| Crystal | Space group | Functional | Result |
|---|---|---|---|
| Hf3Co2Ir | P4/mmm | r2SCAN | number of 5d electrons per hafnium atom in filled states 3.1; EF-referenced center of mass of the occupied Hf 5d partial DOS -2.95 eV; number of 3d electrons per cobalt atom in filled states 7.7; EF-referenced center of mass of the occupied Co 3d partial DOS -2.63 eV; number of 5d electrons per iridium atom in filled states 7.9; EF-referenced center of mass of the occupied Ir 5d partial DOS -3.80 eV |
| Gd2AgHg | Fm-3m | r2SCAN | wavelength of the reflectance dip 390 nm; R_min at the reflectivity dip 35 % |
| Rb3ScPa2Te6 | C2/m | r²SCAN+rVV10 | density of electronic states at εF 0.57 per eV per atom |
| YPdP | P2_1/m | r2SCAN | number of 4d electrons per yttrium atom in filled states 2.1; EF-referenced center of mass of the occupied Y 4d partial DOS -3.34 eV; number of 4d electrons per palladium atom in filled states 9.3; EF-referenced center of mass of the occupied Pd 4d partial DOS -3.55 eV; number of 3p electrons per phosphorus atom in filled states 3.8; EF-referenced center of mass of the occupied P 3p partial DOS -3.94 eV |